Computed values

| formula | symmetry | system | method | remark | substitution energy [eV] |
|---|---|---|---|---|---|
| Au7Zn | Fm-3m | Li substituting for Zn, 1 in 4 | HSE06 | - | -0.70 |
| Sc$_3$InGaN$_5$ | #160 | Cd$_{In}$, 1 in 4 | r²SCAN+D3(BJ)-ATM+SOC | doubtful: it includes the strain energy of another functional's geometry | 1.84 |
| zinc blende HgSe | - | Re$_{Hg}$, 1 in 16 | SCAN+rVV10 | doubtful: it includes the strain energy of another functional's geometry | 2.60 |
| Ga$_2$Te$_5$ | #87 | Pt$_{Ga}$, 1 in 8 | HSE06 | doubtful: it includes the strain energy of another functional's geometry | 1.87 |
| ZrSnPtS$_6$ | #156 | Ta$_{Zr}$, 1 in 4 | rVV10 | - | 1.89 |
| CdGePAs | #5 | Al$_{Ge}$, 1 in 10 | r²SCAN+D3(BJ)-ATM | doubtful | -0.49 |
| CuMnBr$_6$ | #12 | Bi$_{Cu}$, 1 in 4 | MACE-MPA-0 (machine-learned potential) | doubtful: it includes the strain energy of another functional's geometry | -2.07 |
| SeS2 | P1 | Ga substituting for Se (site 1 of 2), 1 in 12 | r²SCAN+D3(BJ) | doubtful: it includes the strain energy of another functional's geometry | 0.20 |